At the r2SCAN level, the (001) surface of CrCu8 in I4/mmm (5.4 Å film) shows a spin polarisation near the Fermi level of 4.17 % and a largest spin moment on one atom of 3.933 μB.

According to AM05, CoNiAuAgSn4 in Cm has a density of states within about 0.4 eV of the Fermi level of 0.569 states/eV per atom.

According to HSE06, a neutral Zn vacancy (V_{Zn}) (7-fold site) in Ba2Zn6Sn3 in P31m (33-atom simulation cell) (remark: doubtful: the average over energy may be far from the value at the Fermi level itself, and can even change the other way) has a density of states within about 0.4 eV of the Fermi level of 0.256 states/eV per atom.

According to r2SCAN, LaYAgCu in P4mm has a lattice constant a of 3.600 Å and a lattice constant c of 7.403 Å.

At the HSE06 level, Bi at the Te position (Bi_{Te}) (site 3 of 3) in a sheet of Sb4STe5 (substitution level 1/10) shows a theoretical gap between filled and empty levels of 0.000 eV.

According to vdW-DF-cx, Ag at the Ti position (Ag_{Ti}) in ilmenite-type ZnTiO3 (substitution level 1/8) (remark: doubtful: it includes the strain energy of another functional's geometry) has a substitution energy of 11.3 eV.

At the HSE06 level, the LaSc2Ga4 (100) surface in Immm (6.1 Å slab) shows a density of states within about 0.2 eV of the Fermi level of 0.602 states/eV per atom.

According to r2SCAN, Si at the N position (Si_{N}) in SrNbNO2 in P4mm (substitution level 1/8) (remark: doubtful) has a net spin moment of the cell of 0.333 μB and a largest spin moment on one atom of 0.098 μB.